r2SCAN with HSE06 band edges run on Bi₂Te₄O₁₁ (space group P2₁/c) finished: p type limit above valence band = 1.56 eV, n type limit below conduction band = 1.32 eV
r2SCAN with HSE06 band edges run on AlScLa₂O₆ (space group P2₁/c) (remark: only lower bounds) finished: p type limit above valence band = 0.81 eV, n type limit below conduction band = 0.78 eV
r2SCAN+rVV10 with HSE06 band edges run on Cu2Ga2Te3S (space group C2) finished: p type limit above valence band = -0.31 eV, n type limit below conduction band = 0.73 eV
r2SCAN+rVV10 with HSE06 band edges run on Sn₂BeMgAs₄ (space group I4̄) finished: p type limit above valence band = 0.29 eV, n type limit below conduction band = 0.02 eV